compound & symmetry & functional & total magnetic moment per atom [μB/atom] \\
\hline
InMoN₂ & P6₃/mmc & r2SCAN meta-GGA & 0.00 \\